Calculated properties

CsCu$_3$O$_2$ (P$\bar{3}$m1, trigonal), temperature: 900, bands: hse06, carriers: electrons, doping: 19 by AMSET without the carriers' screening of phonons (r2SCAN's bands fitted to HSE06's, with spin-orbit coupling) → thermoelectric power from AMSET for 10¹⁹ electrons/cm³ at 900 K -523 uV/K, peak n-type thermoelectric power factor S²σ at 900 K from AMSET 7.2 μW/(cm K²), (S²σ)_max along the best-performing axis (n-type, T = 900 K, AMSET) 7.5 μW/(cm K²), best-to-worst-axis S²σ ratio at 900 K from AMSET, at the electron concentration that maximizes the best-axis S²σ 1.1, peak dimensionless figure of merit for electron carriers at 900 K with an assumed phonon thermal conductivity κ$_{ph}$ 0.49
Zr2CuZn (Fm-3m) by DFT (r2SCAN) → shear elastic modulus 28 GPa, Young's modulus 77 GPa
GaSiAsSe (P-3m1) by vdW-DF3-opt2 → V/N 24 Å^3/atom
BSCl (P6$_3$mc, hexagonal), temperature: 300, grain: 20 by Boltzmann equation in PET-MAD, on a structure that the potential relaxed and DFT didn't → off-diagonal fraction κ$_{OD}$/κ$_L$ at 300 K (phonon Boltzmann transport, MLFF) 0.16 %, Γ$_{4ph}$/Γ$_{total}$ of heat-carrying modes (300 K, BTE, ML potential) 4.6 %, phonon MFP at 50% of cumulative κ$_L$ at 300 K from the Boltzmann transport equation with an MLIP 40.7 nm, 300 K lattice thermal conductivity (LTC) along a from the Peierls–Boltzmann equation using a machine-learned potential 48.17 W/(m K), MLIP-based phonon thermal conductivity in the b direction at 300 K from Boltzmann transport theory 48.17 W/(m K), MLIP-based BTE lattice thermal conductivity along c at 300 K 1.27 W/(m K)
Ba$_4$GaAl$_5$WO$_{16}$(112) slab (I$\bar{4}$m2, tetragonal) by DFT (r2SCAN) → ionization energy 4.8 eV
zinc-blende CdSe (F-43m) by r2SCAN+rVV10 → ρ 5.59 g/cm3, energy above the convex hull of competing phases -379 meV per atom, cohesive energy per atom 2.73 eV per atom [experiment: density 5.66 g/cm³ (zinc blende); CdSe (P63mc): cohesive energy 484 kJ/mol (heats of formation)]
Sr$_4$GeSiB$_4$O$_{14}$ (P$\bar{4}$, tetragonal) by hybrid DFT (HSE06) → calculated band gap 6.3 eV
TlMoBr$_4$ (P2$_1$/c, monoclinic) by hybrid DFT (HSE06) → calculated band gap 3.1 eV
NiGe$_2$SiO$_7$ (P2$_1$, monoclinic) by r2SCAN+U (remark: the magnetic order is undecided) → highest magnetic moment on any atom 1.71 μB, μ$_{0M}$ 0.20 T, energy gain of the FM state over the most stable alternative spin configuration -0.4 meV per magnetic atom
MgZr6Al3C8 (Pm), wavelength: 633, thickness: 10 by DFT (r2SCAN) → a* 11, b* 0.0, CIELAB chroma 11, planar-surface α$_s$ 56 %, daylight transmittance at a film thickness of 10 nm 49 %, spectral bandwidth of optical hyperbolicity 0.73 eV
Cu$_3$Ga$_2$VO$_6$ (C2/m, monoclinic) by r2SCAN+U → calculated band gap 1.5 eV
La$_3$PrSn$_4$O$_{14}$ (R$\bar{3}$m, rhombohedral) by DFT (r2SCAN) → ρ 6.79 g/cm3, energy above the convex hull of competing phases 0 meV per atom
Ba$_2$PbTiO$_6$ (Amm2, orthorhombic) by DFT (r2SCAN) → E$_f$ -2.6 eV per atom
Co$_2$VSb (Fm$\bar{3}$m, cubic) by DFT (r2SCAN) → ρ 9.00 g/cm3, energy above the convex hull of competing phases 141 meV per atom, cohesive energy per atom 4.21 eV per atom, density of states at the Fermi level 0.63 per eV per atom
K$_5$MnZrNbO$_5$F$_6$ (P$\bar{4}$2$_1$m, tetragonal) by PBEsol+U → high-frequency dielectric constant ε$_∞$ 3.19, lowest zone-centre optical mode frequency 35 cm⁻¹, wavenumber of the highest vibrational mode at the Brillouin zone center with TO–LO splitting 852 cm⁻¹, maximum principal value of the zirconium Born effective charge tensor 7.52 e, maximum refractive index n over all polarization directions 1.86
Ru2B3 (P63/mmc) by DFT (r2SCAN) → E$_f$ -0.3 eV per atom